Simulation summary

Si(100)-2×1 fully covered by Cl-Si-Si-Cl dimers, one impact of a neutral 50 eV Ar atom, incident at 55° from the normal, on a line that passes 0.91 Å from Cl 1.9 Å above the top and 1.65 Å from Si 1.2 Å below the top, slab at 0 K, depths below the host's highest atom, negative above it
functional: r2SCAN molecular dynamics
remark: one trajectory, not a mean
change in potential energy ΔU at t = 344.4 fs: 19.81 eV
change in potential energy ΔU at t = 386.4 fs: 16.70 eV
change in potential energy ΔU at t = 596.4 fs: 16.25 eV

non-crystalline SiO2 with Si-CH3 groups at 4.1 per nm², one impact of a neutral 15 eV Ar atom, impact along the surface normal, b = 0.98 Å relative to H 1.2 Å above the top and b = 1.54 Å relative to H 1.4 Å above the top, slab at 0 K, depths from the host's highest atom, sign negative above it
functional: r2SCAN molecular dynamics
remark: the total energy wasn't well conserved; one trajectory, not a mean; a learned potential made the glass
change in potential energy ΔU at t = 49.3 fs: 5.88 eV
change in potential energy ΔU at t = 70.7 fs: 8.50 eV
change in potential energy ΔU at t = 167.8 fs: 5.83 eV
change in potential energy ΔU at t = 251.4 fs: 5.78 eV
change in potential energy ΔU at t = 341.1 fs: 4.97 eV
change in potential energy ΔU at t = 503.1 fs: 3.71 eV

hydroxylated monoclinic HfO2(001), with 7.6 bridging OH per nm², then modified (OH replaced by Cl: 0.9 per nm²), recoil ejection of HfCl from the surface, 18.21 eV outward normal kick, whole HfCl moiety with shared ligands, anchored by 5 Hf-O and 1 Cl-Hf bonds, Hf 1.80 Å below the highest atom, 1.06 nm² cell, 0 K, 1 trajectory
functional: r2SCAN molecular dynamics
remark: may be off, as the trajectory didn't conserve energy well
change in potential energy ΔU at t = 13.3 fs: 1.78 eV
change in potential energy ΔU at t = 26.8 fs: 3.67 eV
change in potential energy ΔU at t = 41.8 fs: 5.48 eV
change in potential energy ΔU at t = 59.8 fs: 8.18 eV
change in potential energy ΔU at t = 80.8 fs: 10.67 eV
change in potential energy ΔU at t = 107.8 fs: 12.15 eV

initially adsorbate-free Mo(110) slab with N added at an areal density of 3.6 nm⁻², recoil ejection of Mo from the surface, θ = 0° kick along the outward normal to Mo, 11.49 eV, anchored by 10 Mo-Mo and 1 Mo-N bonds, 1.08 Å below the highest atom, 0.84 nm² cell, 0 K, single trajectory
functional: r2SCAN molecular dynamics
change in potential energy ΔU at t = 100.73 fs: 8.67 eV
change in potential energy ΔU at t = 131.6 fs: 8.99 eV
change in potential energy ΔU at t = 170.08 fs: 9.46 eV
change in potential energy ΔU at t = 226.22 fs: 9.18 eV

initially clean asymmetric-dimer Ge(100)-p(2×2) with F added to a coverage of 15.6 × 10¹⁴ atoms/cm², recoil ejection of GeF3 from the surface, single trajectory, recoil energy 3.807 eV, whole GeF3 group kicked along the outward surface normal, 1 Ge–Ge bond to the surface, group's Ge atom 1.12 Å below the topmost atom, 1.28 nm² cell, 0 K
functional: r2SCAN molecular dynamics
change in potential energy ΔU at t = 24.39 fs: 0.74 eV
change in potential energy ΔU at t = 50.54 fs: 1.52 eV
change in potential energy ΔU at t = 79.96 fs: 2.16 eV
change in potential energy ΔU at t = 125.73 fs: 2.82 eV
change in potential energy ΔU at t = 184.57 fs: 3.17 eV

bare MgO(100), one impact of a neutral 25 eV H atom, incident along the normal, on a line that passes 1.09 Å from O at the top and 1.11 Å from Mg at the top, slab at 0 K, depths below the host's highest atom, negative above it
functional: r2SCAN molecular dynamics
remark: one trajectory, not a mean
change in potential energy ΔU at t = 0.1 fs: -0.05 eV
change in potential energy ΔU at t = 1 fs: -0.12 eV
change in potential energy ΔU at t = 1.9 fs: -0.21 eV
change in potential energy ΔU at t = 2.9 fs: 0.18 eV
change in potential energy ΔU at t = 3.8 fs: 2.59 eV
change in potential energy ΔU at t = 4.8 fs: 4.06 eV

clean (110)-oriented tungsten surface, one impact of a neutral 50 eV Ar atom, incidence: normal, aim offset: 0.1 Å from center of widest top-layer gap, impact parameters: 1.57 Å (W, top) and 1.73 Å (W, top), slab: 0 K, depth origin: highest host atom (negative = above)
functional: r2SCAN molecular dynamics
remark: one trajectory, not a mean
change in potential energy ΔU at t = 0.8 fs: -0.02 eV
change in potential energy ΔU at t = 5 fs: 0.05 eV
change in potential energy ΔU at t = 9.2 fs: 0.49 eV
change in potential energy ΔU at t = 13.4 fs: 1.89 eV
change in potential energy ΔU at t = 17.8 fs: 5.69 eV
change in potential energy ΔU at t = 22.4 fs: 16.73 eV

GaN(0001), with three Cl for every four top Ga atoms, one impact of a neutral 15 eV Ar atom, incident along the normal, on a line that passes 1.42 Å from Cl 1.8 Å above the top and 0.16 Å from Ga 0.1 Å below the top, slab at 0 K, depths below the host's highest atom, negative above it
functional: r2SCAN molecular dynamics
remark: one trajectory, not a mean
change in potential energy ΔU at t = 46.4 fs: 5.75 eV
change in potential energy ΔU at t = 63.1 fs: 6.12 eV
change in potential energy ΔU at t = 127.7 fs: 8.09 eV
change in potential energy ΔU at t = 150.1 fs: 6.50 eV
change in potential energy ΔU at t = 169.8 fs: 6.60 eV
change in potential energy ΔU at t = 209.1 fs: 5.98 eV

2×1 reconstructed Si0.5Ge0.5(100) surface, each dimer atom bearing one H, with O added at a density of 1.6 per square nanometre, recoil ejection of SiO2 from the surface, kick along the outward normal to the group SiO2 as a whole with ligands that it shared with its neighbours, which has 1 Si-Si, 1 Si-Ge and 2 O-Si bonds to the surface and whose Si lies 2.70 Å below the highest atom, 1.22 nm² cell at 0 K, one trajectory after a recoil of 13.35 eV
functional: r2SCAN molecular dynamics
change in potential energy ΔU at t = 102.41 fs: 9.42 eV
change in potential energy ΔU at t = 127.91 fs: 9.78 eV
change in potential energy ΔU at t = 160.91 fs: 10.42 eV
change in potential energy ΔU at t = 220.91 fs: 10.61 eV
change in potential energy ΔU at t = 222.41 fs: 10.55 eV
change in potential energy ΔU at t = 223.91 fs: 10.49 eV